{"formula": "La2Co3NiP4", "sg": "P-4m2", "xc": "DFT (r2SCAN)", "principal EFG component Vzz at the La site [×10²¹ V/m²]": -0.64, "EFG asymmetry parameter η at the La site": 0.79, "La quadrupolar coupling magnitude [MHz]": 3.20, "highest pure quadrupole resonance frequency of lanthanum [MHz]": 0.640, "principal EFG component Vzz at the Ni site [×10²¹ V/m²]": -3.26, "EFG asymmetry parameter η at the Ni site": 0.00}
{"formula": "CsRbHBr3", "sg": "Cmcm", "xc": "r²SCAN+rVV10", "principal EFG component Vzz at the Cs site [×10²¹ V/m²]": 6.22, "EFG asymmetry parameter η at the Cs site": 0.66, "Cs quadrupolar coupling magnitude [MHz]": 0.516, "highest pure quadrupole resonance frequency of cesium [MHz]": 0.105, "principal EFG component Vzz at the Rb site [×10²¹ V/m²]": -6.36, "EFG asymmetry parameter η at the Rb site": 0.25}